Crystal	Case	Theory	Remark	Result
adsorbate-free Si(100) with buckled Si-Si dimers in a p(2×2) arrangement	surface Si atom (bonded to 3 Si, and to Cl of the adsorbate; 0.3 Å below the adsorbate-free surface's top heavy atom; one of 2 alike) beside reacted HfCl4 (split into Cl2Hf (on Si) and 2 × Cl (on Si)), coverage 0.85 × 10¹⁴ cm⁻²	r2SCAN on r2SCAN+rVV10 geometries	other products may be lower	net Bader charge of the silicon atom in the ground state 0.64 e; atoms-in-molecules (AIM) charge on Si with the core vacancy present and its charge counted -0.50 e; highest minus lowest initial-state Si 2p3/2 core-level shift (CLS) among like atoms 0.18 eV
α-quartz SiO2(0001) with 9.7 F per nm²	surface Si atom (bonded to 4 O; 3.0 Å below the surface's top heavy atom; one of 7 alike)	r2SCAN on r2SCAN+rVV10 geometries	-	net Bader charge of the silicon atom in the ground state 3.24 e; atoms-in-molecules (AIM) charge on Si with the core vacancy present and its charge counted 3.53 e
clean β-Si3N4(0001) surface	surface Si atom (bonded to 3 N, and to Cl of the adsorbate; 0.3 Å below the adsorbate-free surface's top heavy atom) beside reacted BCl3 (split into BCl2 (on N and Si) and Cl (on Si)), coverage 0.67 × 10¹⁴ cm⁻²	r2SCAN on r2SCAN+rVV10 geometries	the surface is metastable, as it has a lower form; other products may be lower	net Bader charge of the silicon atom in the ground state 2.97 e; atoms-in-molecules (AIM) charge on Si with the core vacancy present and its charge counted 2.76 e